At the r2SCAN+D3(BJ)-ATM level, C₆F₄I₂ [P2₁/c, monoclinic] shows a hole eff. mass (directional harmonic avg.) of 1.865 mₑ.

According to SOGGA, alpha-PbO2-type SnO₂ [Pbcn, orthorhombic] (biaxial ε∥ = -1.5%, (100) plane) has a hole eff. mass (directional harmonic avg.) of 1.381 mₑ, a median optical excitation energy of 8.447 eV, an energy difference ΔE with respect to the unstrained lattice of 3.808 meV atom⁻¹ and a mean in-plane normal stress in the tension-positive convention of -3.238 GPa.

According to r2SCAN, LaInHgS₃ [Cmcm, orthorhombic] (under uniaxial strain of +1% in the [100] direction, other dimensions fixed) has a hole eff. mass (directional harmonic avg.) of 0.502 mₑ, an energy difference ΔE with respect to the unstrained lattice of 0.295 meV atom⁻¹ and a σ (uniaxial, tension positive) of 0.406 GPa.

At the r2SCAN+rVV10 level, C₂₄H₂₈N₂O₄ [C2/c, monoclinic] (remark: doubtful) shows a hole eff. mass (directional harmonic avg.) of 4.081 mₑ.

According to TASK, SrSbS₄ [P-1, triclinic] has a hole eff. mass (directional harmonic avg.) of 1.108 mₑ.

At the HSE12s+SOC level, Ca₁₀N₄SeS₃ [P1, triclinic] (remark: doubtful) shows a hole eff. mass (directional harmonic avg.) of 0.752 mₑ.

At the r2SCAN+rVV10 level, RhTeCl [C2/m, monoclinic] (shear strain of +3.6% between the [001] and [010] directions) shows a hole eff. mass (directional harmonic avg.) of 1.329 mₑ.

According to r2SCAN+D3(BJ), LaFI₂ [R3m, rhombohedral] has a hole eff. mass (directional harmonic avg.) of 0.760 mₑ.